DFT results

crystal, case, functional, remark, ⟨σ_ion v⟩ for Maxwellian electrons at kT_e = 2 eV [m³/s], ⟨σ_ion v⟩ for Maxwellian electrons at kT_e = 3 eV [m³/s], ⟨σ_ion v⟩ for Maxwellian electrons at kT_e = 5 eV [m³/s], ⟨σ_ion v⟩ for Maxwellian electrons at kT_e = 10 eV [m³/s]
gaseous In(EtCp)Me2, name: (ethylcyclopentadienyl)dimethylindium, binary-encounter-Bethe (BEB) theory on Hartree-Fock orbitals with an ωB97M-V threshold, not checked against measurements, 1.2e-15, 7.4e-15, 4e-14, 1.9e-13
gaseous HfCl3(OAc), name: (acetato)trichlorohafnium, binary-encounter-Bethe (BEB) theory on Hartree-Fock orbitals with an ωB97M-V threshold, not checked against measurements; Hartree-Fock's electronic state may differ from DFT's, 2e-16, 2.2e-15, 1.8e-14, 1.1e-13
gaseous GeBr, name: bromogermylidyne radical, binary-encounter-Bethe (BEB) theory on Hartree-Fock orbitals with an ωB97M-V threshold, not checked against measurements, 7.5e-16, 4.1e-15, 2e-14, 7.9e-14
gaseous c-C4HF7, name: heptafluorocyclobutane, binary-encounter-Bethe (BEB) theory on Hartree-Fock orbitals with an ωB97M-V threshold, not checked against measurements; its ionization threshold is unsure, 2.8e-17, 3.9e-16, 4.4e-15, 4e-14